When SrCl6F2 [P-1] is calculated with r2SCAN+rVV10, the energy above the convex hull is 106 meV per atom, the E_coh per atom is 2.75 eV/atom and the ρ_calc is 2.58 g cm⁻³.
We ran r2SCAN+rVV10 on BeTbCsSe3 [Cmcm] and found that its electron effective mass is 0.58 m_e.
We ran r2SCAN+U+rVV10 on Fe2CoRbBr8 [P1] and found that its electron effective mass along [1−10] is 2.7 m_e and its electron effective mass along [110] is 18 m_e.
When Rh4RuSc5 [P4/mmm] is calculated with r²SCAN, the Sc 3d projected DOS at the Fermi level (states/eV per Sc atom) is 0.23, the Ru 4d projected DOS at the Fermi level (states/eV per Ru atom) is 0.16 and the Rh 4d projected DOS at the Fermi level (states/eV per Rh atom) is 0.14.
We ran r2SCAN+rVV10 on Cs2Li2TiSe4 [C222] and found that its VB1–VB2 splitting is 0.61 eV.
When Na3NdB2O6 [P21/c] is calculated with r²SCAN, the C44 is 35.3 GPa, the C55 is 27.9 GPa, the C66 is 21.2 GPa, the C15 is -14.5 GPa, the C25 is -5.0 GPa and the C35 is -7.2 GPa.
When NiPbNa2F8 [Cmmm] is calculated with r2SCAN+U, the largest sphere-integrated spin magnetic moment is 1.72 Bohr magnetons.
When MgMn5CrP6O24 [P1] is calculated with r2SCAN+U, the cell volume per atom is 11.8 Å³ per atom.